Calculated properties

## trigonal Be3PoTe2 (P3m1)
r²SCAN+rVV10 results
crystallographic density Dx: 5.83 g/cm^3
formation energy ΔEcp relative to the most competing phases: 5 meV atom⁻¹
cohesive energy (E_coh): 3.52 eV atom⁻¹

## tetragonal Ta7HfGe8As7Se (P4mm)
r²SCAN results
crystallographic density Dx: 10.59 g/cm^3
formation energy ΔEcp relative to the most competing phases: 63 meV atom⁻¹
cohesive energy (E_coh): 5.26 eV atom⁻¹

## beta-tellurium trioxide
r²SCAN results
crystallographic density Dx: 6.32 g/cm^3
formation energy ΔEcp relative to the most competing phases: -52 meV atom⁻¹
cohesive energy (E_coh): 3.63 eV atom⁻¹
experiment: density = 5.07 g/cm³

## cubic Be4CuPd (F-43m)
r²SCAN results
crystallographic density Dx: 6.08 g/cm^3
formation energy ΔEcp relative to the most competing phases: -6 meV atom⁻¹
cohesive energy (E_coh): 4.17 eV atom⁻¹
density of states at the Fermi level: 0.23 per eV per atom